Simulation summary

OsSe2 (osmium diselenide), slab cut parallel to the (001) plane, approximately 9 Å thick, with S on the outermost Se sites by PBEsol → ionization potential 4.96 eV
orthorhombic CuSn4 (Ccce, orthorhombic) by SCAN → calculated band gap 0.00 eV